Computed values

## β-Si3N4(10-10) with 4.5 NH2 and 4.5 NH per nm², after replacing 1.5 NH2 per nm² by Br, 1.32 nm² slab cell
RPBE//r²SCAN+rVV10 results
change in vacuum level on surface modification, aligned to the potential in the slab interior: 0.66 eV

## H-covered 4H-SiC(0001) face (H:Si = 1:1 in the top layer) after 1.0 H per nm² are replaced by Br, 0.98 nm² slab cell
r²SCAN+rVV10 results
remark: on the hexagonally stacked one of this polytype's two terraces; this method missed its lab check on level shifts
change in vacuum level on surface modification, aligned to the potential in the slab interior: 0.15 eV

## fluorinated anatase TiO2(001) carrying 4.7 atop F per square nanometre, after uptake of 6.2 HF per square nanometre, 1.28 nm² slab cell
RPBE//r²SCAN+rVV10 results
remark: a rebuilt layer, which a real surface needn't reach
change in vacuum level on surface modification, aligned to the potential in the slab interior: -0.40 eV

## initially bare GaN(10-10), after replacing 2 N by 3 O at 4.1 places per nm², 0.99 nm² cell
r²SCAN+rVV10 results
change in vacuum level on surface modification, aligned to the potential in the slab interior: 1.23 eV

## initially clean a-Al2O3 after O → 2 Br exchange at 2.7 O sites per nm², 1.11 nm² slab cell
HSE06//r²SCAN+rVV10 results
remark: a rebuilt layer, which a real surface needn't reach; one patch of a glass that a learned potential made
change in vacuum level on surface modification, aligned to the potential in the slab interior: 0.67 eV

## clean p(2×2)-reconstructed Ge(100) surface with asymmetric (buckled) dimers after uptake of 1.6 S atoms/nm², 1.28 nm² slab cell
r²SCAN+rVV10 results
remark: a rebuilt layer, which a real surface needn't reach; this method missed its lab check on level shifts
change in vacuum level on surface modification, aligned to the potential in the slab interior: 0.09 eV

## diamond(100)(2×1) + 7.9 Cl/nm², adsorbed on the bare symmetric-dimer surface, 1.01 nm² slab cell
HSE06//r²SCAN+rVV10 results
remark: r2SCAN+rVV10 missed its lab check on level shifts; r2SCAN+rVV10's magnetism here may be an artefact
change in vacuum level on surface modification, aligned to the potential in the slab interior: 0.18 eV

## bare tetragonal SrTiO3(001), TiO2-ended, after 2.5 O per nm² were each replaced by 2 Br, 1.21 nm² slab cell
HSE06//r²SCAN+rVV10 results
remark: a rebuilt layer, which a real surface needn't reach
change in vacuum level on surface modification, aligned to the potential in the slab interior: 1.57 eV